crystal & symmetry & case & functional & result \\
\hline
Cs2PdAuO4 & Amm2, No. 38 & neutral Cs self-interstitial, 32-atom cell & HSE06 & density of states within about 0.4 eV of the Fermi level 0.330 states/eV per atom \\
Cs2ThI6 & - & (111) film, about 14 Å thick (on the ordered crystal's own axes), with Br for the outermost I & HSE06 & electron affinity 2.00 eV \\
PtGeSb & P21/c, No. 14 & (010) surface, 12.9 Å film & r2SCAN & work function 4.76 eV \\
HfSSe & - & neutral Hf monovacancy (next to 2 S and 4 Se) in a sheet, 36-atom cell & HSE06 & calculated widest gap near the Fermi level 1.728 eV; calculated gap between filled and empty levels 1.728 eV \\